Simulation summary

Task: estimate the r2SCAN meta-GGA result for a complex of an interstitial F atom and N on a lattice site in diamond cubic Si (charge 0, C1 but nearly Cs symmetry, atom: the defect's F, with 1 Si as neighbours).
Answer: Einstein frequency along the stiffest axis (all other atoms fixed) 697 cm⁻¹, second-highest vibrational wavenumber from the single-atom partial Hessian (all other atoms frozen) 117 cm⁻¹ and lowest principal Einstein frequency of the atom with the rest of the lattice held fixed 105 cm⁻¹

Task: estimate the r2SCAN ΔSCF on r2SCAN+rVV10 geometries result for a Pt atom (in C8H13Pt; bonded to 4 C, and to 3 Ir of the surface) of the adsorbed product of the step Pt(MeCp)Me3 → Pt(MeCp)Me2* + Me* on bare Ir(111) slab (θ = 0.98 nm⁻²) (remark: not checked against measurements; the product may have lower forms; less sure for a transition metal in a compound).
Answer: core-level Pt 4f7/2 binding-energy shift (relative to Pt bonded to 8 C in gaseous Pt(MeCp)Me3, after adding the adsorbate-free surface's work function) -1.30 eV, initial-state part of the Pt 4f7/2 shift (relative to Pt bonded to 8 C in gaseous Pt(MeCp)Me3, after adding the adsorbate-free surface's work function) 1.51 eV and final-state (screening) part of the Pt 4f7/2 shift (relative to Pt bonded to 8 C in gaseous Pt(MeCp)Me3, after adding the adsorbate-free surface's work function) -2.81 eV

Task: estimate the r2SCAN+rVV10 result for the Co_4 cluster on a 1T-PtSe2 monolayer (remark: this method missed its lab check; reactions weren't searched for, so a lower one may exist).
Answer: energy of the configuration with broken surface bonds relative to the lowest-energy intact one -5.04 eV

Q: What does rev-vdW-DF2 give for the reaction Mo(PhEt)* → Mo* + PhEt* on Mo(110) precovered with 8.0 O per nm² (1.12 nm² cell, PhEt: ethylbenzene) (remark: this method missed its lab check on clean surfaces' barriers; the clean surface was searched harder than the layer; only an estimate, as no saddle converged; it binds differently on the clean surface)?
A: The ΔEa,app (covered − clean), with gas-phase reference states is 2.58 eV.

Task: estimate the r2SCAN meta-GGA result for a Zn atom (bonded to 5 O; to 4 O without the defect; 2.64 Å from the defect) at interstitial H (charge -1; as a hydroxyl; nearest metals In at 2.5 Å, Zn at 2.6 Å, In at 2.7 Å, In at 2.7 Å and In at 3.0 Å) in amorphous In-Ga-Zn oxide (In:Ga:Zn = 4:1:1) (remark: not checked against measurements; a learned potential made the glass; it may ionize in a larger cell; metals trap two of the electrons, and in HSE06 such forms are almost never as stable as charge +1; without the cell's charged background, about 0.2 eV higher per unit of positive charge; with the core hole its sign may differ).
Answer: ΔEB(Zn 1s, initial state) with respect to the pristine-film Zn average -0.30 eV and initial-state Zn 1s core-level shift (CLS) from the same atom's binding energy in the pristine structure -0.41 eV

Q: What does scalar-relativistic ωB97M-V give for a pair of neutral Na and As atoms in vacuum (pair energy minus the sum of the isolated-atom energies, lowest state found) (remark: not checked against measurements)?
A: The potential energy of interaction with the atoms 1.1 Å apart is 38.07 eV, the potential energy of interaction with the atoms 1.2 Å apart is 25.62 eV, the potential energy of interaction with the atoms 1.3 Å apart is 17.73 eV, the potential energy of interaction with the atoms 1.4 Å apart is 12.52 eV, the potential energy of interaction with the atoms 1.5 Å apart is 8.962 eV and the potential energy of interaction with the atoms 1.6 Å apart is 6.477 eV.

Task: estimate the r2SCAN meta-GGA result for a complex of an As-on-Si substitution and an Al-on-Si substitution in quartz (SiO2) in P3221, trigonal (net charge 0 e) (remark: such values missed their lab check).
Answer: defect-induced change in the 1s binding energy of one oxygen atom 2.9 Å from the center of the defect (initial-state model, relative to the perfect crystal) 1.50 eV, defect-induced change in the 1s binding energy of one oxygen atom 3.2 Å from the center of the defect (initial-state model, relative to the perfect crystal) 0.28 eV, defect-induced change in the 2p binding energy of one silicon atom 3.4 Å from the center of the defect (initial-state model, relative to the perfect crystal) -0.58 eV, defect-induced change in the 2p binding energy of one silicon atom 3.5 Å from the center of the defect (initial-state model, relative to the perfect crystal) 0.52 eV, defect-induced change in the 2p binding energy of one silicon atom 3.8 Å from the center of the defect (initial-state model, relative to the perfect crystal) -0.62 eV and defect-induced change in the 2p binding energy of one silicon atom 3.9 Å from the center of the defect (initial-state model, relative to the perfect crystal) 0.55 eV

Task: estimate the PBE0-D3(BJ)//ωB97X-D3(BJ) result for gaseous Co(CO) (name: carbonylcobalt).
Answer: ionisation energy (vertical) 6.99 eV and adiabatic ionization energy (AIE) 6.79 eV